Calculated properties

hydroxylated α-cristobalite SiO₂(101) (single silanols, 4.9 OH/nm²), band of the symmetric Ge-O stretch of OH bonded to Ge (one mode per cell) at the reacting site before the step Ge-O-H* + HfCl4 → Ge-O-HfCl3* + HCl (earlier: GeCl4 binds at O-H and loses Cl as HCl, then H2O replaces the grafted group's Cl with OH, releasing HCl (three times)), cell area 1.6 nm² | DFT-PBEsol | average length of the bonds undergoing the stretching vibration: 1.773 Å